First-principles data

bare m-HfO2(-111) surface, Cl atom (bonded to Mo, and to Hf of the surface; one of 2 alike) of intact adsorbed MoO2Cl2, at a coverage of 0.76/nm² | r²SCAN ΔSCF on r²SCAN+rVV10 geometries (remark: its lab check passed, but had no case like this) | BE(Cl 2p3/2) relative to E_vac of the surface prior to adsorption (single-line experimental calibration) 203.88 eV
amorphous InGaZnO4 with a low mass density of 5.24 g cm⁻³, O atom (bonded to 1 In, 1 Ga and 1 Zn; 3.00 Å from the defect) at an O vacancy (charge +2; the missing O was bonded to 1 In, 1 Ga and 1 Zn; nearest metals Zn at 2.2 Å, Ga at 3.0 Å, Zn at 3.4 Å, In at 3.4 Å and Zn at 3.4 Å) | LAK on r²SCAN geometries (remark: such values missed their lab check; a learned potential made the glass; the structure isn't a minimum in HSE06; includes a lasting rearrangement of the glass) | ¹⁷O quadrupole coupling constant (C_Q) 5.79 MHz
gas-phase dissociative ionization e⁻ + SnH2Me2 → SnH2Me⁺ + CH3 + 2 e⁻ | PBE0-D3(BJ)//ωB97X-D3(BJ) (remark: not checked against measurements) | thermochemical threshold Eth(0 K) 9.97 eV
clean Cu2O(111), reaction Cu(acnac)* + H* (on O) → Cu vacancy holding 1 H + Cu(acnac)(g) (acnac = 4-iminopent-2-en-2-olate) at a top Cu atom (originally bonded to 1 O), in-plane supercell area: 1.24 nm2 | rev-vdW-DF2//r²SCAN+rVV10 (remark: not checked against measurements; its electronic state is in doubt) | energy to desorb the etch product 2.50 eV